Calculated properties

1. Sr2Ag2HfSe5 (C2/m, #12): HSE06 CBM effective mass 0.41 m₀
2. GaAl2BN4 (I-42m, #121): vdW-DF2 CBM effective mass 0.38 m₀
3. Fr2Na3Br2Cl3 (Cm, #8): r²SCAN CBM effective mass 0.36 m₀
4. Na2HfSeO6 (R-3, #148): HISS+SOC CBM effective mass 0.48 m₀
5. In2Ga2AlAs5 (Imm2, #44): PBEsol (remark: doubtful: the gap is so narrow that the bands may be inverted) CBM effective mass 0.02 m₀
6. Ca2LaBiO6 (C2/m, #12): r²SCAN CBM effective mass 0.59 m₀
7. CsAcSeTe (R3m, #160): PBEsol CBM effective mass 0.49 m₀
8. Sr3S2Se (P-3m1, #164): PBEsol CBM effective mass 0.39 m₀
9. NaF3 (R-3m): PBEsol CBM effective mass 2.78 m₀
10. KAlSeTe (I212121, #24): PBEsol+D3 CBM effective mass 0.23 m₀
11. RbAgH2Br4 (I222, #23): r²SCAN+D3(BJ) CBM effective mass 0.38 m₀
12. RuTeSe (Pmn21, #31): r²SCAN CBM effective mass 0.77 m₀
13. Zn2HgPI3 (Pm, #6): TASK CBM effective mass 0.26 m₀
14. ScAgS2 (P3m1, #156): r²SCAN CBM effective mass 0.93 m₀
15. K3NbO4 (I4/mmm, #139): LDA (remark: doubtful) CBM effective mass 0.39 m₀
16. Cs4HFBr2 (P2/m, #10): LDA CBM effective mass 0.62 m₀
17. Pb4Br4I3Cl (Cm, #8): HSE06 CBM effective mass 0.43 m₀
18. Ba2PtO4 (Pbam, #55): r²SCAN (remark: doubtful) CBM effective mass 7.29 m₀
19. Tl2PdCl3Br (Amm2, #38): r²SCAN CBM effective mass 0.86 m₀
20. MgCdHgSe3 (P-4m2, #115): TASK CBM effective mass 0.17 m₀
21. MgTiRhIn (F-43m, #216): LDA (VWN) CBM effective mass 1.17 m₀
22. CdCN2 (I-42d): PBEsol CBM effective mass 0.83 m₀
23. NaAuAl2Se4 (I-4, #82): N12 CBM effective mass 0.15 m₀
24. BaSr2BPO3 (P63mc, #186): MS-PBEl CBM effective mass 2.12 m₀